Simulation summary

crystal & space group & system & functional & remark & surface formation energy [J m⁻²] \\
\hline
tetragonal ordered NaBr$_{0.5}$Cl$_{0.5}$ & #123 & (1 1 0) facet, d$_{slab}$ = 8.7 Å & PBE+D3(BJ) & doubtful: it includes the strain energy of another functional's geometry & 0.27 \\
monoclinic Ru$_5$Rh$_2$ & #12 & (1 0 0) facet, d$_{slab}$ = 4.4 Å & r2SCAN+SOC & doubtful: it includes the strain energy of another functional's geometry & 2.81 \\
monoclinic TiW$_4$ & #12 & (1 0 0) facet, d$_{slab}$ = 19.2 Å & EAM (force field) & - & 3.16 \\
tetragonal FePt$_2$Ni & #123 & (1 1 0) facet, d$_{slab}$ = 3.8 Å & LDA & doubtful: it includes the strain energy of another functional's geometry & 2.86 \\